First-principles data

aqueous [MoOF3(OH)(H2O)]⁻, distorted octahedral, doublet; ωB97M-V/SMD//B3LYP-D4 with no outer waters; WBI_min(Mo–F) 0.50; greatest Wiberg index W(Mo–F) 0.54; WBI for the terminal Mo–oxo bond 1.87; WBI of the Mo–O(hydroxide) bond 0.70; Mo–OH2 Wiberg bond index 0.14
aqueous [MoF3(OH)(H2O)2]⁻, octahedral, quartet; ωB97M-V/SMD//B3LYP-D4 with no outer waters; WBI_min(Mo–F) 0.44; greatest Wiberg index W(Mo–F) 0.48; WBI of the Mo–O(hydroxide) bond 0.58; WBI_min(Mo–OH2) 0.24; largest Mo–water Wiberg bond order 0.26
[MoOF4(H2O)]⁻(aq), spin doublet, distorted octahedral coordination; ωB97M-V/SMD//B3LYP-D4 with no outer waters; WBI_min(Mo–F) 0.54; greatest Wiberg index W(Mo–F) 0.55; WBI for the terminal Mo–oxo bond 1.93; Mo–OH2 Wiberg bond index 0.15
aqueous [MoF5(H2O)], octahedral, doublet; ωB97M-V/SMD//B3LYP-D4 with no outer waters; WBI_min(Mo–F) 0.68; greatest Wiberg index W(Mo–F) 0.80; Mo–OH2 Wiberg bond index 0.39
aqueous [MoOF2(OH)(H2O)2], distorted octahedral, doublet; ωB97M-V/SMD//B3LYP-D4 with no outer waters (remark: a structure keeps a stray imaginary mode); WBI_min(Mo–F) 0.53; greatest Wiberg index W(Mo–F) 0.60; WBI for the terminal Mo–oxo bond 1.93; WBI of the Mo–O(hydroxide) bond 0.74; WBI_min(Mo–OH2) 0.17; largest Mo–water Wiberg bond order 0.33
[MoF5(OH)]2− in water, octahedral structure, 2S + 1 = 3; ωB97M-V/SMD//B3LYP-D4 with no outer waters; WBI_min(Mo–F) 0.45; greatest Wiberg index W(Mo–F) 0.55; WBI of the Mo–O(hydroxide) bond 0.79
MoO2F4³⁻ (aq), spin doublet, distorted octahedral coordination; ωB97M-V/SMD//B3LYP-D4 with no outer waters; WBI_min(Mo–F) 0.31; greatest Wiberg index W(Mo–F) 0.42; WBI for the terminal Mo–oxo bond 1.46